- SbB3O6 (Cc): GGA-PBE net magnetic moment 0.0 μB/atom
- WEuC2 (Pnma): r²SCAN net magnetic moment 1.7 μB/atom
- Fe2Rb3O6 (P1): r2SCAN+U net magnetic moment 0.1 μB/atom
- TaBaSe3 (P63/mmc): r2SCAN+rVV10 net magnetic moment 0.0 μB/atom
- α-EuB3O6: r²SCAN (remark: the magnetic order is undecided) net magnetic moment 0.6 μB/atom
- NaCuFe2Se4 (Cm): r²SCAN net magnetic moment 0.0 μB/atom
- GaTh6Ge2 (I4/mcm): r²SCAN net magnetic moment 0.0 μB/atom
- IO3 (diiodine hexaoxide) (P-1): r2SCAN+rVV10 net magnetic moment 0.0 μB/atom
- Ruddlesden-Popper cesium tetrachlorocadmate: HSEsol net magnetic moment 0.0 μB/atom
- Cr2GdB6 (Immm): GGA-PBE net magnetic moment 0.7 μB/atom
- TiEu2O4 (I4/mmm): r2SCAN+rVV10 net magnetic moment 2.0 μB/atom
- CrPdKF6 (R-3m): r2SCAN+U net magnetic moment 0.0 μB/atom
- SnSrN2 (I-42d): PBE0 net magnetic moment 0.0 μB/atom
- SrNaSb (Pnma): r2SCAN+rVV10 net magnetic moment 0.0 μB/atom
- LaMn2TaO6 (P21): r2SCAN+U net magnetic moment 0.0 μB/atom
- perovskite calcium stannate: r2SCAN+rVV10 net magnetic moment 0.0 μB/atom